Computed values

Compound  Symmetry  Theory  Remark  E_mix (ref. MgZnSnO₄ and MgZnGeO₄, both Imma) [meV per atom]
GeMg₂O₈SnZn₂  C2/m, monoclinic  r²SCAN+D3(BJ)  doubtful: it includes the strain energy of another functional's geometry  10.30